DFT results

Crystal & System & Method & Remark & Result \\
\hline
gaseous RuOI2 & name: diiodooxoruthenium & ωB97M-V without VV10//ωB97X-D3(BJ) & a ground state's spin is unsure & dipole moment 0.26 D \\
free pair of neutral fluorine and hafnium atoms & lowest-energy state found, μ > 0 for Hf(δ+) polarity & scalar-relativistic r2SCAN & - & dipole moment (0.5 Å apart) 1.37 D; dipole moment (0.6 Å apart) 1.08 D; dipole moment (0.7 Å apart) 0.37 D; dipole moment (0.8 Å apart) -4.38 D; dipole moment (0.9 Å apart) -3.89 D; dipole moment (1 Å apart) -3.98 D \\
gaseous Si2F6 & name: hexafluorodisilane & ωB97M-V without VV10//ωB97X-D3(BJ) & - & dipole moment 0.00 D; mean static electronic polarizability 6.80 Å³ \\
gaseous NiH(acac) & name: (acetylacetonato)hydridonickel & ωB97M-V without VV10//ωB97X-D3(BJ) & - & dipole moment 3.74 D \\
gaseous Mn(nacnac)2 & nacnac: N,N'-dimethyl-2,4-pentanediiminato & PBE0-D3(BJ) & - & dipole moment 0.00 D; HOMO energy -4.62 eV; computed HOMO-LUMO gap 3.78 eV; zero-point energy 1013.9 kJ/mol; standard entropy at 298 K 686 J/(mol K); harmonic wavenumber of the strongest infrared band 1544 cm-1 \\
an isolated pair of neutral Fe and Lu atoms & lowest electronic state found, positive if the Lu end is positive & scalar-relativistic r2SCAN & - & dipole moment (1.3 Å apart) 1.90 D; dipole moment (1.4 Å apart) 1.62 D; dipole moment (1.5 Å apart) 1.41 D; dipole moment (1.6 Å apart) 1.34 D; dipole moment (1.8 Å apart) 0.84 D; dipole moment (2 Å apart) 1.31 D \\
gaseous SiF4(NHMe2) & - & PBE0-D3(BJ) & - & dipole moment 6.26 D; HOMO energy -9.37 eV; computed HOMO-LUMO gap 8.81 eV; zero-point energy 287.4 kJ/mol; standard entropy at 298 K 394 J/(mol K); harmonic wavenumber of the strongest infrared band 853 cm-1 \\
gaseous Al(CH3)2Br & - & PBE0-D3(BJ) & - & dipole moment 2.15 D; HOMO energy -7.76 eV; computed HOMO-LUMO gap 6.97 eV; zero-point energy 189.0 kJ/mol; standard entropy at 298 K 363 J/(mol K) \\
free pair of neutral scandium and zirconium atoms & lowest-energy state found, μ > 0 for Zr(δ+) polarity & scalar-relativistic r2SCAN & - & dipole moment (2 Å apart) -1.30 D; dipole moment (2.2 Å apart) -0.18 D \\
gaseous AlH2(nBu) & name: butyldihydridoaluminium & ωB97M-V without VV10//ωB97X-D3(BJ) & - & dipole moment 1.68 D \\
gaseous WO((CH3)3CNH)Cl3 & - & ωB97X-D3(BJ) & - & dipole moment 6.15 D \\
gaseous WO2(NH2)2 & name: diamidodioxotungsten & ωB97M-V without VV10//ωB97X-D3(BJ) & - & dipole moment 4.31 D \\
gaseous Hf(iBu)4 & - & PBE0-D3(BJ) & - & dipole moment 0.28 D; HOMO energy -6.73 eV; computed HOMO-LUMO gap 6.26 eV; zero-point energy 1256.8 kJ/mol; standard entropy at 298 K 729 J/(mol K); harmonic wavenumber of the strongest infrared band 3112 cm-1 \\
gaseous TeBr4 & name: tellurium tetrabromide & ωB97M-V without VV10//ωB97X-D3(BJ) & - & dipole moment 0.07 D \\
gaseous TeHI & - & PBE0-D3(BJ) & - & dipole moment 1.04 D; HOMO energy -6.46 eV; computed HOMO-LUMO gap 3.64 eV; zero-point energy 17.7 kJ/mol; standard entropy at 298 K 292 J/(mol K); harmonic wavenumber of the strongest infrared band 2143 cm-1 \\
an isolated pair of neutral Be and S atoms & lowest electronic state found, positive if the S end is positive & scalar-relativistic r2SCAN & - & dipole moment (0.07 Å apart) 1.95 D; dipole moment (0.1 Å apart) 3.66 D; dipole moment (0.125 Å apart) 3.87 D; dipole moment (0.15 Å apart) 4.00 D; dipole moment (0.2 Å apart) -2.21 D; dipole moment (0.25 Å apart) -1.77 D \\
free pair of neutral niobium and bismuth atoms & lowest-energy state found, μ > 0 for Bi(δ+) polarity & scalar-relativistic r2SCAN & - & dipole moment (1.5 Å apart) -0.03 D; dipole moment (1.6 Å apart) -0.61 D; dipole moment (1.8 Å apart) -1.50 D; dipole moment (2 Å apart) -2.78 D; dipole moment (2.2 Å apart) -3.29 D; dipole moment (2.4 Å apart) -3.55 D \\
gaseous TaH2F & name: fluorodihydridotantalum & ωB97M-V without VV10//ωB97X-D3(BJ) & - & dipole moment 0.29 D \\
free pair of neutral oxygen and iodine atoms & lowest-energy state found, μ > 0 for I(δ+) polarity & scalar-relativistic r2SCAN & - & dipole moment (0.5 Å apart) 2.39 D; dipole moment (0.6 Å apart) 1.36 D; dipole moment (0.7 Å apart) -3.33 D; dipole moment (0.8 Å apart) -3.18 D; dipole moment (0.9 Å apart) -2.49 D; dipole moment (1 Å apart) -1.45 D \\
an isolated pair of neutral P and Co atoms & lowest electronic state found, positive if the Co end is positive & scalar-relativistic r2SCAN & - & dipole moment (1.8 Å apart) 3.00 D; dipole moment (2 Å apart) 3.44 D \\
gaseous [GaEtCl2]2 & - & PBE0-D3(BJ) & - & dipole moment 0.03 D; HOMO energy -8.25 eV; computed HOMO-LUMO gap 7.35 eV; zero-point energy 358.7 kJ/mol; standard entropy at 298 K 555 J/(mol K); harmonic wavenumber of the strongest infrared band 403 cm-1 \\
gaseous BiI2 & name: bismuth diiodide & ωB97M-V without VV10//ωB97X-D3(BJ) & - & dipole moment 2.63 D \\
gaseous HfMe3 & - & PBE0-D3(BJ) & - & dipole moment 0.20 D; HOMO energy -4.67 eV; computed HOMO-LUMO gap 3.31 eV; zero-point energy 263.0 kJ/mol; standard entropy at 298 K 395 J/(mol K); harmonic wavenumber of the strongest infrared band 1161 cm-1 \\
free pair of neutral scandium and antimony atoms & lowest-energy state found, μ > 0 for Sb(δ+) polarity & scalar-relativistic r2SCAN & - & dipole moment (2 Å apart) -4.60 D; dipole moment (2.2 Å apart) -5.71 D; dipole moment (2.4 Å apart) -6.34 D \\
free pair of neutral helium and zinc atoms & lowest-energy state found, μ > 0 for Zn(δ+) polarity & scalar-relativistic r2SCAN & - & dipole moment (0.25 Å apart) -0.17 D; dipole moment (0.3 Å apart) -0.23 D; dipole moment (0.35 Å apart) -0.31 D; dipole moment (0.4 Å apart) -0.40 D; dipole moment (0.45 Å apart) -0.52 D; dipole moment (0.5 Å apart) -0.66 D \\
gaseous MnCl(CO) & name: carbonylchloromanganese & ωB97M-V without VV10//ωB97X-D3(BJ) & - & dipole moment 2.25 D \\
gaseous GeH2Cl2 & name: dichlorogermane & ωB97M-V without VV10//ωB97X-D3(BJ) & - & dipole moment 2.01 D \\
gaseous TaI3 & name: tantalum triiodide & ωB97M-V without VV10//ωB97X-D3(BJ) & a ground state's spin is unsure & dipole moment 1.03 D \\
free pair of neutral zirconium and palladium atoms & lowest-energy state found, μ > 0 for Pd(δ+) polarity & scalar-relativistic r2SCAN & - & dipole moment (1.3 Å apart) -1.08 D; dipole moment (1.4 Å apart) -1.36 D; dipole moment (1.5 Å apart) -1.53 D; dipole moment (1.6 Å apart) -1.66 D; dipole moment (1.8 Å apart) -1.97 D; dipole moment (2 Å apart) -2.38 D \\
gaseous [HfPh4]2 & - & PBE0-D3(BJ) & - & dipole moment 2.94 D; HOMO energy -6.69 eV; computed HOMO-LUMO gap 4.54 eV; zero-point energy 1895.9 kJ/mol; standard entropy at 298 K 1112 J/(mol K); harmonic wavenumber of the strongest infrared band 721 cm-1 \\
free pair of neutral nitrogen and zirconium atoms & lowest-energy state found, μ > 0 for Zr(δ+) polarity & scalar-relativistic r2SCAN & - & dipole moment (0.45 Å apart) 0.54 D; dipole moment (0.5 Å apart) 0.32 D; dipole moment (0.6 Å apart) -0.02 D; dipole moment (0.7 Å apart) 0.41 D; dipole moment (0.8 Å apart) 1.32 D; dipole moment (0.9 Å apart) 0.80 D \\
gaseous CrS & name: chromium monosulfide & ωB97M-V without VV10//ωB97X-D3(BJ) & spin-contaminated & dipole moment 5.87 D \\